Calculated properties

At the BLYP level, tetragonal AlCu<sub>4</sub>Mg<sub>3</sub> [P4/mmm] (remark: doubtful: it includes the strain energy of another functional's geometry) shows an E<sub>form</sub> of -0.2 eV per atom. At the DFT (r2SCAN) level, marcasite FeS<sub>2</sub> (under biaxial strain of +1.5% in the (001) plane, other dimensions fixed) shows an energy relative to the unstrained structure of 6.996 meV per atom and a mean in-plane normal stress in the tension-positive convention of 5.589 GPa. At the DFT (r2SCAN) level, monoclinic GeN<sub>2</sub>OSi [Cc] shows an E<sub>form</sub> of -1.3 eV per atom. At the AM05 level, monoclinic Ag<sub>2</sub>BaHfS<sub>2</sub>Se<sub>2</sub> [C2] shows an E<sub>form</sub> of -1.0 eV per atom.